Calculated properties

wurtzite AlN, scandium substituting for aluminum (Sc_Al) by HSE -> net spin magnetic moment m_s at defect charge 0 0 μB
MoGaSrO5 (C2/c), (110) slab, terminated by O over Sr, from the bulk band edges by r2SCAN+U -> electron affinity 3.21 eV
WSeS (P-6m2), holmium substituting for tungsten (Ho_W), Wyckoff position 1a at (0, 0, 0), chemical potentials most favourable to the defect by r2SCAN+rVV10 with HSE06 band edges (remark: further charges may be stable) -> formation energy at the VBM for charge state 0 3.47 eV, formation energy at the VBM for charge state -1 3.56 eV
hexagonal BN, boron-magnesium pair (B_N–Mg_B) by r²SCAN -> metastable (−1/−2) double acceptor level above the valence band 4.65 eV